Relaxed structures from a DFT study of Al on Si's site next to C on Si's site in SiC (P63mc); 4H polytype, on the quasi-cubic site of Si and the quasi-cubic site of Si

They can include metastable forms, forms that only their symmetry keeps from distorting, and reference structures, such as a clean host or a free molecule. Many lattices were held, and may come from another functional. Learned potentials proposed many of the starting structures, and made any amorphous part.

A supercell with the defect (1 Al, 81 C and 78 Si atoms, net moment 1 μB), relaxed in HSE06:
160
Lattice="-6.1558 10.6622 0 7.6948 -2.6655 -10.0772 -12.3116 -5.3311 0" pbc="T T T"
Si 0.039 -5.348 -10.068
Si 1.567 -2.702 -10.068
Si 3.092 0.007 -10.07
Si -4.602 2.714 -10.07
Si -1.551 2.705 -10.075
C -3.092 5.327 -10.07
Al 0.029 5.315 -10.068
Si 4.593 -2.695 -10.044
C -3.083 5.332 -8.402
C -6.155 -5.334 -8.191
C -3.074 -5.329 -8.188
C -7.694 -2.663 -8.191
C -4.616 -2.667 -8.189
C -1.538 -2.664 -8.189
C 1.538 -2.664 -8.187
C 4.619 -2.662 -8.176
C -9.235 0.002 -8.19
C -6.153 0.003 -8.189
C -3.078 -0.002 -8.189
C 0 0.002 -8.189
C 3.081 0.004 -8.185
C -10.771 2.667 -8.187
C -7.694 2.665 -8.185
C -4.617 2.664 -8.186
C -1.54 2.666 -8.19
C 1.539 2.67 -8.19
C -6.158 5.331 -8.185
C -0.008 5.343 -8.113
Si -4.615 -6.221 -7.559
Si -6.158 -3.556 -7.564
Si -3.076 -3.555 -7.559
Si -0.003 -3.553 -7.558
Si -7.696 -0.885 -7.56
Si -4.618 -0.888 -7.56
Si -1.54 -0.889 -7.558
Si 1.54 -0.886 -7.56
Si 4.618 -0.885 -7.55
Si -9.235 1.776 -7.557
Si -6.157 1.777 -7.556
Si -3.077 1.775 -7.561
Si -0.001 1.783 -7.563
Si 3.078 1.784 -7.556
Si -7.696 4.44 -7.555
Si 1.532 4.45 -7.552
Si -4.601 4.451 -7.609
Si -1.551 4.455 -7.604
Si -3.08 7.087 -7.606
Si 0.005 7.105 -7.544
C -7.696 -6.219 -5.656
C -9.233 -3.552 -5.659
C -6.162 -3.559 -5.669
C -3.08 -3.555 -5.664
C -10.771 -0.891 -5.656
C -7.695 -0.889 -5.661
C -4.62 -0.892 -5.665
C -1.541 -0.891 -5.66
C 1.539 -0.889 -5.666
C -12.312 1.787 -5.652
C -9.237 1.776 -5.66
C -6.158 1.774 -5.657
C -3.081 1.766 -5.662
C -0.001 1.78 -5.667
C -10.776 4.443 -5.662
C -7.699 4.442 -5.658
C -4.605 4.447 -5.697
C -1.564 4.443 -5.686
C -6.163 7.109 -5.661
C -3.079 7.089 -5.695
Si -4.623 -2.671 -5.06
Si -4.614 2.667 -5.053
Si -6.151 5.329 -5.055
Si -0.01 5.331 -5.057
Si -4.614 7.991 -5.054
Si -6.154 -5.329 -5.031
Si -10.772 -2.663 -5.038
Si -7.691 -2.663 -5.033
Si -1.546 -2.664 -5.028
Si -9.235 0 -5.038
Si -6.156 -0.006 -5.032
Si -3.08 -0.011 -5.036
Si 0 0.004 -5.044
Si 3.077 0.002 -5.037
Si -10.774 2.667 -5.035
Si -7.698 2.664 -5.036
Si -1.545 2.667 -5.049
Si -9.242 5.332 -5.034
Si -3.08 5.328 -5.045
Si -1.542 7.993 -5.046
C -4.631 -2.676 -3.186
C -12.316 -0.005 -3.159
C 0.001 0.005 -3.16
C -13.852 2.667 -3.153
C -4.614 2.664 -3.157
C -1.54 2.659 -3.153
C -6.149 5.325 -3.166
C -3.078 5.331 -3.153
C -4.613 7.993 -3.166
C -9.234 -5.33 -3.148
C -10.768 -2.664 -3.147
C -7.685 -2.664 -3.135
C -9.232 0 -3.149
C -6.153 -0.014 -3.132
C -3.083 -0.019 -3.132
C -10.774 2.664 -3.148
C -7.697 2.664 -3.144
C -12.307 5.338 -3.134
C -9.25 5.334 -3.142
C -7.706 7.996 -3.121
Si -10.771 -4.44 -2.517
Si -7.696 -4.443 -2.513
Si -12.31 -1.78 -2.523
Si -9.225 -1.775 -2.519
Si -6.128 -1.799 -2.494
Si -3.132 -1.812 -2.507
Si -13.848 0.89 -2.524
Si -10.774 0.886 -2.525
Si -7.692 0.883 -2.517
Si -4.617 0.886 -2.52
Si -1.54 0.876 -2.522
Si -15.389 3.554 -2.521
Si -12.308 3.559 -2.52
Si -9.24 3.557 -2.516
Si -6.154 3.552 -2.526
Si -3.075 3.554 -2.524
Si -7.697 6.198 -2.521
Si -4.617 6.221 -2.526
Si -10.776 6.254 -2.493
Si -6.144 8.895 -2.519
C -7.704 6.138 -0.663
C -6.095 8.935 -0.66
C -10.763 -4.426 -0.622
C -6.003 -1.874 -0.559
C -12.305 -1.788 -0.625
C -9.194 -1.772 -0.623
C -1.556 0.848 -0.624
C -13.84 0.899 -0.626
C -10.77 0.883 -0.626
C -7.677 0.868 -0.622
C -4.619 0.89 -0.623
C -6.148 3.544 -0.628
C -15.375 3.556 -0.624
C -12.288 3.588 -0.624
C -9.253 3.566 -0.621
C -3.068 3.556 -0.626
C -13.854 6.218 -0.618
C -4.614 6.223 -0.629
C -10.779 6.425 -0.557
C -9.563 8.821 -0.588
Si -10.751 -2.662 -0.001
Si -15.384 0.008 -0.005
Si -12.31 -0.005 -0.003
Si -9.226 -0.001 -0.001
Si -1.539 2.647 -0.002
Si -16.926 2.676 -0.009
Si -13.836 2.682 -0.003
Si -10.773 2.664 -0.002
Si -7.695 2.666 -0.001
Si -18.451 5.328 -0.005
Si -15.39 5.33 0
Si -6.152 5.332 -0.003
